DFT results

| Crystal | Space group | Method | Remark | Mixing energy relative to K2Li4LaAcAs4 and Cs2Li4LaAcAs4 in the C2/m structure [meV/atom] |
|---|---|---|---|---|
| CsKLi4LaAcAs4 | Cm | LDA | doubtful: it includes the strain energy of another functional's geometry | 9.218 |